DFT results

NbRu5CoAl5 (I-4m2), at 3 GPa; r2SCAN; atomic volume 13.2 Å^3/atom
tetragonal Sr₂ZrTaO₆ (I4/m); PBEsol; atomic volume 13.3 Å^3/atom
rhombohedral Ag₆BiPO₈ (R3); PBEsol; D(E) averaged from about 0.4 eV below to about 0.4 eV above EF 0.511 states/eV per atom
monoclinic La₆As₂P₃Te (C2/m); PBEsol (remark: without LO-TO splitting); highest optical phonon frequency at Γ 258 cm⁻¹
tetragonal Ca₂Ir₄ZnSi₃ (P4̄m2); HSE06; bulk modulus B 162 GPa
TaNbRuCo3 (R3m); MACE-MPA-0 (machine-learned potential); formation energy from the elements -0.19 eV per atom
orthorhombic TiAlMo₅ (Fmm2), at 6 gigapascals; HSE12; calculated bandgap 0.00 eV
monoclinic ZrNiSi₃ (P2/m); OFR2 (remark: doubtful: it includes the strain energy of another functional's geometry); formation energy from the elements -0.62 eV per atom
cubic Fe₈Co₄GaGe₃ (P4̄3m); AM05; D(E) averaged from about 0.4 eV below to about 0.4 eV above EF 0.749 states/eV per atom; spin polarization near the Fermi level -10.21 %; largest atomic spin magnetic moment 2.650 Bohr magnetons
GaAl2B2Sb5 (R3m), at 6 GPa; r2SCAN; lattice parameter along the a axis 3.990 Å; cell length c 99.79 Å; density ρ 5.460 g/cm3; mean nearest-neighbour distance 2.402 Å; smallest first-neighbour distance of boron 2.239 Å; longest center-to-vertex distance in the B coordination polyhedron 2.395 Å
tetragonal Ba₂PdCu₃Ga₄ (P4̄m2); MS1 (remark: doubtful: it includes the strain energy of another functional's geometry); formation energy from the elements -0.37 eV per atom
Ga2Si2Se7 (C2/m); SCAN (remark: doubtful: the gap is so narrow that the bands may be inverted); directionally averaged hole effective mass (harmonic mean) 0.880 mₑ
trigonal V₆AlSn (P3); PBEsol; formation energy from the elements -0.13 eV per atom
Mg3CoO6 (R-3), on the lattice of Mg3IrO6; PBEsol (remark: doubtful: the cells may be in different spin or electronic states, so their differences needn't come from the stated change); D(E) averaged from about 0.4 eV below to about 0.4 eV above EF 0.649 states/eV per atom
Nb3VO8 (Pmmm), -0.8% uniaxial strain along [100]; PBEsol (remark: doubtful); elastic strain energy 0.441 meV per atom; axial stress under uniaxial loading (tensile positive) -1.690 GPa
monoclinic RuFeP₄ (P2/m), (001) in-plane biaxial strain of +1%; PBEsol (remark: doubtful: the gap is so narrow that the bands may be inverted); directionally averaged hole effective mass (harmonic mean) 0.603 mₑ
rhombohedral InB₄N₃P₂ (R3m); WC; D(E) averaged from about 0.2 eV below to about 0.2 eV above EF 0.083 states/eV per atom
rhombohedral BaAl₂HfO₆ (R3̄); LDA+U; calculated bandgap 3.86 eV
cubic RhLi₇ (Fm3̄m), sheared by +1.12% between the [001] and [110] axes; PBEsol; calculated bandgap 0.00 eV
Ruddlesden-Popper Sr₂FeO₄, ferromagnetic alignment; HSE06; net spin moment 0.57 μB/atom
Sr2RhCdN (P4/mmm), +2% uniaxial strain along [001]; LDA; atomic volume 21.5 Å^3/atom
ScTaO4 (P1); r2SCAN; formation energy from the elements -3.47 eV per atom
rhombohedral V₂WCr₂ (R3̄m); r2SCAN; density ρ 9.980 g/cm3; mean nearest-neighbour distance 2.546 Å; lattice parameter along the a axis 4.168 Å; cell length c 12.93 Å; Cr-site bond length averaged over the 8 nearest neighbours 2.559 Å
orthorhombic Mg₂CdY₃Cu₃ (Amm2), under biaxial strain of -2.25% in the (001) plane, other dimensions fixed; r²SCAN+D3(BJ)-ATM; calculated bandgap 0.00 eV